CsH2PO4 (space group Fdd2, no. 43); HSE06 hybrid DFT; enthalpy of formation -1.96 eV atom⁻¹; vs experimental value: CsH2PO4 (P21/m): formation enthalpy = -374 kcal/mol (298 K)
Zn5Zr2Sc (space group I4/mmm, no. 139); r2SCAN meta-GGA; enthalpy of formation -0.32 eV atom⁻¹
IrCs2ClBr5 (space group I4mm, no. 107); MACE-MPA-0 (machine-learned potential); enthalpy of formation -1.20 eV atom⁻¹
Ta2HfSe6 (space group C2/m, no. 12); r2SCAN meta-GGA (remark: doubtful: it includes the strain energy of another functional's geometry); enthalpy of formation -1.09 eV atom⁻¹
CaRbCsCl4 (space group I4mm, no. 107); GGA-PBEsol; enthalpy of formation -2.24 eV atom⁻¹
RbCl3 (space group R-3m); DFT-LDA; enthalpy of formation -1.19 eV atom⁻¹
MgYAu2Zn2 (space group P-3m1); r2SCAN meta-GGA; enthalpy of formation -0.61 eV atom⁻¹
LuH2Br (space group R-3m); BEEF-vdW; enthalpy of formation -1.04 eV atom⁻¹
Bi2In12AgCu (space group I4/mmm, no. 139); r2SCAN+SOC (remark: doubtful: it includes the strain energy of another functional's geometry); enthalpy of formation 0.09 eV atom⁻¹
ordered Ga0.75Al0.25As0.875Sb0.125 (space group Cm, no. 8); PET-OMAD-S (machine-learned potential); enthalpy of formation -0.30 eV atom⁻¹
Sr4Ag (space group Fdd2); r2SCAN meta-GGA; enthalpy of formation -0.09 eV atom⁻¹
BaGeAs (space group P-6m2, no. 187); r2SCAN-L (remark: doubtful: it includes the strain energy of another functional's geometry); enthalpy of formation -0.71 eV atom⁻¹
TaCsSBr4 (space group C2, no. 5); r2SCAN meta-GGA (remark: doubtful: it includes the strain energy of another functional's geometry); enthalpy of formation -1.50 eV atom⁻¹
CdZnCsBO3Cl2 (space group R3, no. 146); GGA-PBEsol; enthalpy of formation -1.80 eV atom⁻¹
Ni7Pt2Fe2 (space group C2/m, no. 12); MACE-MPA-0 (machine-learned potential); enthalpy of formation -0.08 eV atom⁻¹
Bi4Sb2SeTe8 (space group Cm, no. 8); SevenNet-0+D3(BJ) (machine-learned potential); enthalpy of formation -0.23 eV atom⁻¹
ordered AlAs0.3P0.5Sb0.2 (space group Pm, no. 6); r2SCAN meta-GGA (remark: doubtful: it includes the strain energy of another functional's geometry); enthalpy of formation -0.26 eV atom⁻¹
ordered Ba0.5Sr0.25Ca0.25O (space group P4/mmm, no. 123); r2SCAN meta-GGA (remark: doubtful: two programs disagree under PBEsol); enthalpy of formation -2.84 eV atom⁻¹
Al7In6 (space group R-3m, no. 166); r2SCAN meta-GGA; enthalpy of formation 0.13 eV atom⁻¹
Ti4TaC5 (space group I4/m, no. 87); r2SCAN meta-GGA; enthalpy of formation -1.04 eV atom⁻¹
AlGaZn3N4 (space group Cc, no. 9); r2SCAN+D3(BJ); enthalpy of formation -0.43 eV atom⁻¹
CoSc2Si2 (space group P4/mbm, no. 127); HSE06 hybrid DFT (remark: doubtful: it includes the strain energy of another functional's geometry); enthalpy of formation -0.69 eV atom⁻¹
Ni2PtCo2 (space group R-3m, no. 166); DFT-LDA (remark: doubtful: it includes the strain energy of another functional's geometry); enthalpy of formation 0.11 eV atom⁻¹
GdNaSe2 (space group R-3m, no. 166); r2SCAN meta-GGA; enthalpy of formation -1.96 eV atom⁻¹
Ir4Sb3AsTe4 (space group P1, no. 1); DFT-LDA (remark: doubtful: it includes the strain energy of another functional's geometry); enthalpy of formation -0.29 eV atom⁻¹
Ag3Rb3As2 (space group R-3m, no. 166); WC; enthalpy of formation -0.37 eV atom⁻¹
WNbTaSi6 (space group Fmm2, no. 42); GGA-PBEsol; enthalpy of formation -0.51 eV atom⁻¹
RhAg2Br6 (space group P-31m, no. 162); mBEEF (remark: doubtful: it includes the strain energy of another functional's geometry); enthalpy of formation -0.49 eV atom⁻¹
PtPdOCl2 (space group C2/c, no. 15); MACE-MPA-0 (machine-learned potential) (remark: doubtful: it relaxed to a cell whose proportions differ from the given one's by over 8%); enthalpy of formation -0.45 eV atom⁻¹
Mo2WV2 (space group R-3m, no. 166); DFT-LDA (remark: doubtful: it includes the strain energy of another functional's geometry); enthalpy of formation -0.10 eV atom⁻¹
Ta3NbB4 (space group Pm-3m); PET-OMat-S (machine-learned potential); enthalpy of formation -0.66 eV atom⁻¹
TiSnAg2S4 (space group Pmn21, no. 31); GGA-PBEsol; enthalpy of formation -0.58 eV atom⁻¹